First-principles data

Formula; Symmetry; System; Method; Remark; Result
a-In–Ga–Zn–O with cation ratio In:Ga:Zn = 10:1:1; -; "O atom (bonded to 4 In; 3.40 Å from the defect) at an O vacancy (charge 0; the missing O was bonded to 2 In and 1 Ga; nearest metals Ga at 1.8 Å, In at 2.1 Å, In at 2.6 Å, In at 3.1 Å and In at 3.2 Å)"; DFT (r2SCAN); "not checked against measurements; a learned potential made the glass; it may ionize in a larger cell; with the core hole its sign may differ"; "initial-state O 1s binding energy relative to the average for oxygen in the defect-free film -0.36 eV; initial-state O 1s core-level binding energy shift relative to the same atom in the defect-free structure 0.03 eV"
α-quartz SiO2; P3221; Hg on Si's site, net spin 1 μB at charge -1 and 0 μB at charge -2, in a metastable form at charge -1; hybrid DFT (HSE06); such values missed their lab check; "emission FWHM at 0 K for electron capture in charge state -1 0.53 eV; emission linewidth at 0 K for hole capture by the -2 charge state 0.52 eV"
bare Ru(0001); -; "Br atom (bonded to Ti, and to Ru of the surface; one of 2 alike) of intact adsorbed TiBr4, coverage 0.99 per nm²"; r2SCAN on r2SCAN+rVV10 geometries; partly dissociated, with a bond stretched by over 18%; "Bader charge on Br in the ground state -0.54 e; net Bader charge of the core-ionized bromine atom, core-hole charge included -0.01 e; gain in QTAIM electron population of the adsorbate due to the core hole (exaggerates the charge transfer) 0.66; spread of initial-state Br 3d5/2 binding-energy shifts over like sites (maximum minus minimum) 0.07 eV"
germanium (Ge); -; vacancy-F pair (v_Ge–F_i), at the measured lattice, charge +1, atom: F with 1 Ge at 1.84 Å, part of the defect; HSE06 ΔSCF on r2SCAN geometries; "such values missed their lab check, which had only other elements; one k-point can split like atoms by about 0.3 eV; less sure, as charge may have moved towards the hole"; F 1s XPS chemical shift vs. interstitial F (q = -1) 2.41 eV
disilicon dinitride oxide (Si2N2O); Cmc21, no. 36; vacancy-vacancy pair (v_N–v_Si), charge 0, spin 1/2, about C1 symmetry, nucleus: Si with 1 O at 1.63 Å and 3 N at 1.72 to 1.73 Å, 1.72 Å from the atom with the most spin, mean of 2 alike; hybrid DFT (HSE06); the isotropic part lacks core polarization; "²⁹Si A-tensor principal component of least magnitude 29.9 MHz; ²⁹Si A-tensor principal component of second-largest magnitude 31.6 MHz; largest-magnitude principal value of the ²⁹Si hyperfine tensor 32.2 MHz"
rhodium–tellurium neutral-atom pair in isolation; -; lowest-lying electronic state obtained; scalar-relativistic r2SCAN; -; "energy of the second-lowest electron configuration found relative to the lowest at r = 1.8 Å 0.12 eV; energy of the second-lowest electron configuration found relative to the lowest at r = 2 Å 0.06 eV; energy of the second-lowest electron configuration found relative to the lowest at r = 2.2 Å 0.03 eV"
bare W(110); -; "reaction Zr(NMe2)4 → C8H23N4Zr* + H* (by C-H scission; Zr(NMe2)4 = tetrakis(dimethylamido)zirconium) at a full inhibitor layer of (dimethylamino)trimethylsilane (bound by SiMe3(NMe2) → SiC5H14N* + ½ H2; 2.0 per nm²), 1.48 nm² cell, gas at 10 Pa"; transition-state theory on rev-vdW-DF2//r2SCAN+rVV10; "not checked against measurements; a product has no bond to the surface, and might desorb; an unconfirmed saddle; assumes that the H is carried off; the inhibitors move aside, over an unknown barrier; with estimated vibrations"; "log10 of net reaction events per site per second at 150 °C, disregarding competing reactions -10.4; log10 of net reaction events per site per second at 250 °C, disregarding competing reactions -9.8; log10 of net reaction events per site per second at 350 °C, disregarding competing reactions -9.4"
solid Zn(hmds)2; -; molecular solid, P21/c, 4 f.u. per primitive cell; r2SCAN-D4//rev-vdW-DF2; the same calculation in rev-vdW-DF2 missed its lab check on differences between like compounds; "static sublimation energy without vibrational contributions 103.0 kJ/mol; Δ_subH at 298 K 98.6 kJ/mol; D4 vdW part of the vibrationless sublimation energy 77.8 kJ/mol"